DFT results

[r2SCAN] tetragonal Pt4Fe2Cr(0 0 1) surface (#139): ΔE_H* (r2SCAN) = -0.47 eV, ΔE_O* (r2SCAN) = 1.78 eV, r²SCAN adsorption energy difference ΔE_H* − ΔE_O* = -2.25 eV